r2SCAN+D3(BJ) gives tetragonal BaMgBiF (space group P4/nmm, #129) (under biaxial strain of -2% in the (001) plane) an energy relative to the unstrained cell of 4.830 meV/atom and a mean in-plane stress, positive in tension of -1.502 GPa.

SevenNet-l3i5 (machine-learned potential) predicts that orthorhombic rubidium hydrogen sulfide (space group Cmcm, #63) (under biaxial strain of +1% in the (001) plane) has an energy relative to the unstrained cell of 0.379 meV/atom and a mean in-plane stress, positive in tension of 0.218 GPa.

PET-OMAD-S (machine-learned potential) gives B2 VRu (under biaxial strain of -3% in the (111) plane) an energy relative to the unstrained cell of 30.95 meV/atom and a mean in-plane stress, positive in tension of -12.96 GPa.

LDA gives monoclinic LaAlSeS (space group Pm, #6) (under biaxial strain of +0.8% in the (001) plane) an energy relative to the unstrained cell of 1.211 meV/atom and a mean in-plane stress, positive in tension of 1.071 GPa.

r2SCAN predicts that monoclinic GaAl₅P₅As (space group Cm, #8) (under biaxial strain of +2% in the (001) plane) has an energy relative to the unstrained cell of 9.586 meV/atom and a mean in-plane stress, positive in tension of 3.595 GPa.

optB88-vdW predicts that trigonal SnSi₅ (space group P3m1, #156) (under biaxial strain of -1.5% in the (0001) plane) has an energy relative to the unstrained cell of 5.843 meV/atom and a mean in-plane stress, positive in tension of -2.752 GPa.

PBEsol+D3 gives wurtzite aluminium antimonide (space group P6₃mc, #186) (under biaxial strain of +1.5% in the (0001) plane) an energy relative to the unstrained cell of 4.541 meV/atom and a mean in-plane stress, positive in tension of 1.788 GPa.

PBEsol gives Na2TlInF6 (space group R3) (+4.5% shear strain between [0001] and [11-20]) an energy relative to the unstrained cell of 1.271 meV/atom and a shear stress of 0.548 GPa.

r2SCAN predicts that spinel trisilicon tetranitride ([001], [110] shear strain component = +5.4%) has an energy relative to the unstrained cell of 26.96 meV/atom and a shear stress of 19.36 GPa.

r2SCAN gives Sr2Sb2O7 (space group Imma) (-2.4% biaxial strain in the (001) plane) an energy relative to the unstrained cell of 16.62 meV/atom and a mean in-plane stress, positive in tension of -8.419 GPa.

r2SCAN predicts that Sr4NiPtCu2P4 (space group Imm2) (+2% biaxial strain in the (001) plane) has an energy relative to the unstrained cell of 7.792 meV/atom and a mean in-plane stress, positive in tension of 2.994 GPa.

SevenNet-l3i5 (machine-learned potential) predicts that monoclinic La₂Ag₂O₅ (space group C2/m, #12) (under biaxial strain of -1.5% in the (100) plane) has an energy relative to the unstrained cell of 3.839 meV/atom and a mean in-plane stress, positive in tension of -2.664 GPa.

PBEsol predicts that monoclinic AgGaSe₂O₈ (space group C2/m, #12) (under biaxial strain of -1% in the (001) plane) has an energy relative to the unstrained cell of 1.091 meV/atom and a mean in-plane stress, positive in tension of -1.310 GPa.

PET-OMat-S (machine-learned potential) predicts that monoclinic Sc₆As₂PSe₃ (space group C2/m, #12) (uniaxially strained by +2.4% along [100]) has an energy relative to the unstrained cell of 4.699 meV/atom and a uniaxial stress, positive in tension of 3.055 GPa.

revTPSS gives GeSi2 (space group Imma) (+1% uniaxial strain along [010], other dimensions held) an energy relative to the unstrained cell of 1.078 meV/atom and a uniaxial stress, positive in tension of 1.665 GPa.

PBEsol gives davemaoite (monocalcium silicate) (space group Pm3̄m, #221) (uniaxially strained by +1% along [001]) an energy relative to the unstrained cell of 0.711 meV/atom and a uniaxial stress, positive in tension of 2.726 GPa.

LDA gives rock salt strontia (space group Fm3̄m, #225) (uniaxial [001] strain of +2.25%, laterally clamped) an energy relative to the unstrained cell of 4.968 meV/atom and a uniaxial stress, positive in tension of 4.118 GPa.

r2SCAN predicts that rhombohedral HfSi₅C₆ (space group R3, #146) (+3% (0001) biaxial strain, out-of-plane dimension fixed) has an energy relative to the unstrained cell of 32.93 meV/atom and a mean in-plane stress, positive in tension of 14.80 GPa.

r2SCAN predicts that monoclinic Rb₂KInBr₄ (space group P2/m, #10) (uniaxial [001] strain of +2%, laterally clamped) has an energy relative to the unstrained cell of 1.160 meV/atom and a uniaxial stress, positive in tension of 0.469 GPa.

PBEsol predicts that triclinic MgIn₂SeS₃ (space group P1, #1) (uniaxially strained by +3.6% along [100]) has an energy relative to the unstrained cell of 2.187 meV/atom and a uniaxial stress, positive in tension of 0.802 GPa.

r2SCAN predicts that tetragonal Al₂BAs₃ (space group I4̄m2, #119) (under biaxial strain of +0.75% in the (001) plane) has an energy relative to the unstrained cell of 1.040 meV/atom and a mean in-plane stress, positive in tension of 1.123 GPa.

PBEsol predicts that tetragonal Sc₂AlN₃ (space group I4/mmm, #139) (uniaxially strained by +1.5% along [001]) has an energy relative to the unstrained cell of 2.266 meV/atom and a uniaxial stress, positive in tension of 4.710 GPa.

r2SCAN gives perovskite lanthanum lutetium oxide (under biaxial strain of +2% in the (001) plane) an energy relative to the unstrained cell of 8.849 meV/atom and a mean in-plane stress, positive in tension of 4.721 GPa.

mBEEF gives c-boron monoarsenide (uniaxial [110] strain of +1.6%, laterally clamped) an energy relative to the unstrained cell of 3.539 meV/atom and a uniaxial stress, positive in tension of 5.272 GPa.